alpha-GeSe (Pnma), H replacing Se, atoms exchanged with reservoirs of the pure elements / r2SCAN+rVV10 with HSE06 band edges (remark: not checked against measurements) / formation energy with Fermi level in mid gap 2.33 eV / most stable charge with Fermi level in mid gap 1 e